First-principles data

r²SCAN predicts that Al4 Au3 Pt1 (R3, rhombohedral) has an E<sub>f</sub> of -0.51 eV/atom.
r2SCAN+U predicts that Al1 Cs3 Cu2 Mo4 O16 (I-42d, tetragonal) has an E<sub>f</sub> of -2.04 eV/atom.
r2SCANh gives Ca8 Cs1 Ga9 O42 Si6 Ta2 Te1 (P1, triclinic) an E<sub>f</sub> of -2.74 eV/atom.
r2SCANh gives Rb2LiCuGa2Al2S8 (C2/c) an E<sub>f</sub> of -1.27 eV/atom.
r²SCAN predicts that Ta2Ga2N (P63/mmc) has an E<sub>f</sub> of -0.57 eV/atom.
r2SCAN+rVV10 predicts that Si4 Sn1 (I4<sub>1</sub>/a, tetragonal) has an E<sub>f</sub> of 0.07 eV/atom.
r²SCAN gives Li10 Lu10 O19 (C2, monoclinic) an E<sub>f</sub> of -3.08 eV/atom.
r2SCAN+rVV10 gives Ba2 Se4 V1 (P2<sub>1</sub>/m, monoclinic) an E<sub>f</sub> of -1.74 eV/atom.
r²SCAN predicts that Cu1 K1 Pt1 S3 (Cmcm, orthorhombic) has an E<sub>f</sub> of -0.60 eV/atom.
HSEsol predicts that Ag12 Ge6 Mg5 Pb1 Se24 (C2, monoclinic) has an E<sub>f</sub> of -0.51 eV/atom.
HSE06 predicts that Na<sub>2</sub>B<sub>7</sub>C<sub>2</sub>N<sub>4</sub>H<sub>3</sub> (Pm, monoclinic) has an E<sub>f</sub> of -0.69 eV/atom.
r2SCAN+U predicts that Ca3Fe3SbSi2O14 (P321) has an E<sub>f</sub> of -2.57 eV/atom.